{"formula": "buckled-dimer p(2×2) phase of the clean (100) face of silicon", "case": "SiH4 adsorbed, 1.18 nm² cell", "xc": "r2SCAN+rVV10", "shortest adsorbate–surface H–Si distance (H of the adsorbate, Si of the surface) [Å]": 1.81, "maximum Si-H bond strain in the molecule on adsorption [%]": 6}
{"formula": "methyl-terminated amorphous SiO2 with residual OH (2.8 Si-CH3 and 1.4 OH per nm²), a model of SiOCH", "case": "tricarbonyl(trimethylenemethane)ruthenium adsorbed on a full inhibitor layer of bis(dimethylamino)dimethylsilane (bound by SiMe2(NMe2)2 + H* → SiC4H12N* + C2H7N; 0.7 per nm²), 1.45 nm² cell", "xc": "r2SCAN+rVV10", "remark": "one patch of a glass that a learned potential made; the slab may have a lower form", "shortest adsorbate–surface H–Si distance (H of the adsorbate, Si of the surface) [Å]": 2.91, "height of the precursor Ru atom above the topmost heavy atom of the undisturbed layer [Å]": -0.1, "net charge of the adsorbed molecule by Bader charge analysis [e]": -0.01}